[MACE-MPA-0 (machine-learned potential)] TaSnSe2 (P6_3/mmc), neutral Va_Ta, 32-atom host supercell, chemical potentials taken from the elemental phases: ΔEf = 2.80 eV